PBEsol gives CdGeBr6 (space group R-3, No. 148) (remark: doubtful) a mean electronic dielectric constant ε_∞ of 6.891 and a n_avg (long-wavelength limit, mean over directions) of 2.625. r2SCAN predicts that IrLiRb2I2Br4 (space group C2/m, No. 12) has a mean electronic dielectric constant ε_∞ of 3.457 and a n_avg (long-wavelength limit, mean over directions) of 1.859. PBEsol gives In2GaNaI6 (space group R-3, No. 148) (remark: doubtful) a mean electronic dielectric constant ε_∞ of 6.734 and a n_avg (long-wavelength limit, mean over directions) of 2.595. SOGGA predicts that TlLiCl2 (space group Cmcm, No. 63) has a mean electronic dielectric constant ε_∞ of 3.701 and a n_avg (long-wavelength limit, mean over directions) of 1.924. r2SCAN gives ZnAg2Cl4 (space group I-42m, No. 121) a mean electronic dielectric constant ε_∞ of 3.048, a n_avg (long-wavelength limit, mean over directions) of 1.746 and a double refraction (n_e − n_o) of -0.029. r²SCAN+D3(BJ)-ATM gives Ga3AlCaO7 (space group P1, No. 1) a mean electronic dielectric constant ε_∞ of 3.018 and a n_avg (long-wavelength limit, mean over directions) of 1.737. PBEsol predicts that InTlSr2Cl2Br4 (space group Pm, No. 6) has a mean electronic dielectric constant ε_∞ of 3.832 and a n_avg (long-wavelength limit, mean over directions) of 1.958. PBEsol predicts that Al5PAs3Sb (space group R3m, No. 160) (remark: doubtful) has a mean electronic dielectric constant ε_∞ of 9.850 and a n_avg (long-wavelength limit, mean over directions) of 3.139.